rev-vdW-DF2//r²SCAN+rVV10 run on F-covered Ge(100) at 1.6 F atoms/nm², starting from the clean p(2×2) buckled-dimer surface, reaction 1/2 F2(g) → F(surface), 1.28 nm² supercell (remark: r2SCAN+rVV10 missed its lab check on metals) finished: mean ΔE_rxn from zero up to this coverage = -3.54 eV
HSE06//r²SCAN+rVV10 run on hydroxylated (111) face of MgO with chlorine in place of 3.3 of the original 13.1 bridge-bonded OH groups per square nanometer, reaction OH(surface) + HCl(g) → Cl(surface) + H2O(g), 0.92 nm² supercell (remark: not checked against measurements) finished: mean ΔE_rxn from zero up to this coverage = -0.22 eV, ΔEr averaged over the coverage interval starting at 1.1 nm⁻² and ending at this coverage = -0.12 eV
rev-vdW-DF2//r²SCAN+rVV10 run on wurtzite ZnO(0001) slab prefluorinated with 5.6 bridge-site F/nm² and then modified by substituting 2 F for each of 0.9 O/nm², reaction O(surface) + F2(g) → 2 F(surface) + 1/2 O2(g), 1.08 nm² supercell (remark: not checked against measurements; a rebuilt layer, which a real surface needn't reach; the polar slab has an unscreened field) finished: mean ΔE_rxn from zero up to this coverage = -4.58 eV
r²SCAN+rVV10 run on Si(110), with one H on each top Si atom, after replacing 7.2 H per nm² by Br, reaction H(surface) + 1/2 Br2(g) → Br(surface) + 1/2 H2(g), 1.25 nm² cell (remark: this method missed its lab check on metals; a rebuilt layer, which a real surface needn't reach) finished: mean ΔE_rxn from zero up to this coverage = -1.24 eV
r²SCAN+rVV10 run on initially bare TiN(100), after adsorbing 5.6 Br per nm², reaction HBr(g) → Br(surface) + 1/2 H2(g), 0.71 nm² cell (remark: not checked against measurements) finished: mean ΔE_rxn from zero up to this coverage = -1.75 eV
HSE06//r²SCAN+rVV10 run on initially unmodified, bare monoclinic HfO2(-111) in which 0.8 O per square nanometre have each given way to 2 Br, reaction O(surface) + Br2(g) → 2 Br(surface) + 1/2 O2(g), 1.31 nm² supercell (remark: not checked against measurements) finished: mean ΔE_rxn from zero up to this coverage = -0.54 eV
r²SCAN+rVV10 run on initially bare AlN(10-10), after adsorbing 4.3 Cl per nm², reaction 1/2 Cl2(g) → Cl(surface), 0.93 nm² cell (remark: not checked against measurements; a rebuilt layer, which a real surface needn't reach) finished: mean ΔE_rxn from zero up to this coverage = -2.12 eV, ΔEr averaged over the coverage interval starting at 2.2 nm⁻² and ending at this coverage = -2.37 eV
rev-vdW-DF2//r²SCAN+rVV10 run on originally adsorbate-free β-Si3N4(10-10) following uptake of 9.1 Cl atoms nm⁻², reaction HCl(g) → Cl(surface) + 1/2 H2(g), 1.32 nm² supercell (remark: not checked against measurements; a rebuilt layer, which a real surface needn't reach) finished: mean ΔE_rxn from zero up to this coverage = -0.73 eV
rev-vdW-DF2//r²SCAN+rVV10 run on Pt(111) surface carrying 15.0 adsorbed bromine atoms per nm², with no termination before adsorption, reaction 1/2 Br2(g) → Br(surface), 0.80 nm² supercell (remark: r2SCAN+rVV10 missed its lab check; a rebuilt layer, which a real surface needn't reach; r2SCAN+rVV10's magnetism here may be an artefact) finished: mean ΔE_rxn from zero up to this coverage = -0.91 eV, ΔEr averaged over the coverage interval starting at 11.2 nm⁻² and ending at this coverage = -0.57 eV
r²SCAN+rVV10 run on Al(111) surface carrying 14.5 adsorbed oxygen atoms per nm², with no termination before adsorption, reaction 1/2 O2(g) → O(surface), 0.83 nm² supercell (remark: this method missed its lab check) finished: mean ΔE_rxn from zero up to this coverage = -5.10 eV, ΔEr averaged over the coverage interval starting at 10.9 nm⁻² and ending at this coverage = -5.43 eV
RPBE//r²SCAN+rVV10 run on Cu(111) surface carrying 13.7 adsorbed oxygen atoms per nm², with no termination before adsorption, reaction O(g) → O(surface), 0.66 nm² supercell (remark: r2SCAN+rVV10 missed its lab check; a rebuilt layer, which a real surface needn't reach) finished: mean ΔE_rxn from zero up to this coverage = -3.88 eV
(RPA+rSE)@PBEsol//r²SCAN+rVV10 run on initially bare bixbyite In2O3(111), after replacing 6.8 O per nm² by 2 Cl each, reaction O(surface) + 2 HCl(g) → 2 Cl(surface) + H2O(g), 1.78 nm² cell (remark: not checked against measurements; a rebuilt layer, which a real surface needn't reach) finished: mean ΔE_rxn from zero up to this coverage = -1.34 eV
HSE06//r²SCAN+rVV10 run on initially bare rutile TiO2(110), after replacing 5.2 O per nm² by 2 Br each, reaction O(surface) + Br2(g) → 2 Br(surface) + 1/2 O2(g), 1.15 nm² cell (remark: not checked against measurements; a rebuilt layer, which a real surface needn't reach; sensitive to the slab's thickness) finished: mean ΔE_rxn from zero up to this coverage = 1.34 eV
RPBE//r²SCAN+rVV10 run on F-bearing a-SiO2 in a rearranged geometry after 1:2 exchange of O for F at 2.1 O sites/nm², reaction O(surface) + 2 HF(g) → 2 F(surface) + H2O(g), 1.45 nm² supercell (remark: not checked against measurements; one patch of a glass that a learned potential made) finished: mean ΔE_rxn from zero up to this coverage = -1.01 eV, ΔEr averaged over the coverage interval starting at 1.4 nm⁻² and ending at this coverage = -0.79 eV
rev-vdW-DF2//r²SCAN+rVV10 run on initially unmodified, bare monoclinic ZrO2(-111) in which 3.0 O per square nanometre have each given way to 2 Br, reaction O(surface) + Br2(g) → 2 Br(surface) + 1/2 O2(g), 1.33 nm² supercell (remark: not checked against measurements) finished: mean ΔE_rxn from zero up to this coverage = -0.07 eV
r²SCAN+rVV10 run on W(110) surface carrying 1.2 adsorbed chlorine atoms per nm², with no termination before adsorption, reaction Cl(g) → Cl(surface), 0.85 nm² supercell (remark: this method missed its lab check) finished: mean ΔE_rxn from zero up to this coverage = -4.40 eV
r²SCAN+rVV10 run on Ag(100) surface carrying 18.1 adsorbed chlorine atoms per nm², with no termination before adsorption, reaction HCl(g) → Cl(surface) + 1/2 H2(g), 1.33 nm² supercell (remark: this method missed its lab check; a rebuilt layer, which a real surface needn't reach) finished: mean ΔE_rxn from zero up to this coverage = -0.55 eV
r²SCAN+rVV10 run on (0001) face of 4H-SiC, each outermost silicon atom capped by one OH, after exchanging 12.2 OH per square nanometer for fluorine, reaction OH(surface) + 1/2 F2(g) → F(surface) + 1/2 O2(g) + 1/2 H2(g), 0.98 nm² supercell (remark: this method missed its lab check on metals; a rebuilt layer, which a real surface needn't reach; on the hexagonally stacked one of this polytype's two terraces; the starting surface has a lower form) finished: mean ΔE_rxn from zero up to this coverage = -0.57 eV
HSE06//r²SCAN+rVV10 run on rearranged form of amorphous Al2O3 with F, after adsorbing 3.6 HF per nm², reaction HF(g) → HF(surface, split or whole), 1.11 nm² cell (remark: not checked against measurements; a rebuilt layer, which a real surface needn't reach; one patch of a glass that a learned potential made) finished: mean ΔE_rxn from zero up to this coverage = -1.25 eV, ΔEr averaged over the coverage interval starting at 1.8 nm⁻² and ending at this coverage = -1.16 eV
r²SCAN+rVV10 run on rearranged model of amorphous InGaZnO4 with OH termination in which chlorine replaces 1.7 OH groups per square nanometer, reaction OH(surface) + HCl(g) → Cl(surface) + H2O(g), 1.16 nm² supercell (remark: not checked against measurements; one patch of a glass that a learned potential made) finished: mean ΔE_rxn from zero up to this coverage = -0.79 eV, ΔEr averaged over the coverage interval starting at 0.9 nm⁻² and ending at this coverage = -0.69 eV
RPA@PBEsol//r²SCAN+rVV10 run on initially bare Si0.5Ge0.5(100), with buckled dimers (p(2×2)), after adsorbing 1.6 HF per nm², reaction HF(g) → HF(surface, split or whole), 1.23 nm² supercell (remark: r2SCAN+rVV10 missed its lab check on metals; one random arrangement of the alloy) finished: mean ΔE_rxn from zero up to this coverage = -2.50 eV
rev-vdW-DF2//r²SCAN+rVV10 run on Mo(110) surface carrying 14.3 adsorbed chlorine atoms per nm², with no termination before adsorption, reaction Cl(g) → Cl(surface), 0.84 nm² supercell (remark: r2SCAN+rVV10 missed its lab check; a rebuilt layer, which a real surface needn't reach) finished: mean ΔE_rxn from zero up to this coverage = -3.48 eV
r²SCAN+rVV10 run on (0001) surface of GaN, three quarters of its topmost gallium atoms capped by OH and the remainder by H2O, after exchanging 2.9 OH per square nanometer for bromine, reaction OH(surface) + 1/2 Br2(g) → Br(surface) + 1/2 O2(g) + 1/2 H2(g), 1.05 nm² supercell (remark: not checked against measurements; a rebuilt layer, which a real surface needn't reach; the polar slab has an unscreened field; the starting surface has a lower form) finished: mean ΔE_rxn from zero up to this coverage = 1.33 eV
RPBE//r²SCAN+rVV10 run on rearranged form of bare C54-TiSi2(001), after adsorbing 7.7 Cl per nm², reaction 1/2 Cl2(g) → Cl(surface), 1.57 nm² supercell (remark: not checked against measurements; a rebuilt layer, which a real surface needn't reach) finished: mean ΔE_rxn from zero up to this coverage = -1.89 eV, ΔEr averaged over the coverage interval starting at 5.1 nm⁻² and ending at this coverage = -1.05 eV
rev-vdW-DF2//r²SCAN+rVV10 run on initially clean rutile SnO2(110) with 4.7 O atoms per nm² each replaced by 2 Cl atoms, reaction O(surface) + 2 HCl(g) → 2 Cl(surface) + H2O(g), 1.29 nm² supercell (remark: not checked against measurements; sensitive to the slab's thickness) finished: mean ΔE_rxn from zero up to this coverage = -1.50 eV, ΔEr averaged over the coverage interval starting at 3.1 nm⁻² and ending at this coverage = -0.92 eV
r²SCAN+rVV10 run on Ru(0001) surface carrying 7.9 adsorbed bromine atoms per nm², with no termination before adsorption, reaction HBr(g) → Br(surface) + 1/2 H2(g), 0.76 nm² supercell (remark: this method missed its lab check) finished: mean ΔE_rxn from zero up to this coverage = -1.73 eV
r²SCAN+rVV10 run on initially bare NiAl(110), after adsorbing 4.3 Cl per nm², reaction Cl(g) → Cl(surface), 0.92 nm² cell (remark: this method missed its lab check) finished: mean ΔE_rxn from zero up to this coverage = -3.45 eV
r²SCAN+rVV10 run on initially bare RuAl(110), after adsorbing 8.0 I per nm², reaction HI(g) → I(surface) + 1/2 H2(g), 1.00 nm² cell (remark: this method missed its lab check; r2SCAN+rVV10's magnetism here may be an artefact) finished: mean ΔE_rxn from zero up to this coverage = -1.82 eV
r²SCAN+rVV10 run on initially bare CoSi2(111), ending in a Si-Co-Si trilayer, after adsorbing 16.4 F per nm², reaction HF(g) → F(surface) + 1/2 H2(g), 1.10 nm² supercell (remark: not checked against measurements; a rebuilt layer, which a real surface needn't reach; r2SCAN+rVV10's magnetism here may be an artefact) finished: mean ΔE_rxn from zero up to this coverage = -1.38 eV
r²SCAN+rVV10 run on Ir(111), with a quarter layer of O in fcc hollows (2×2), after adsorbing 3.9 Cl per nm², reaction Cl(g) → Cl(surface), 1.02 nm² supercell (remark: this method missed its lab check) finished: mean ΔE_rxn from zero up to this coverage = -3.04 eV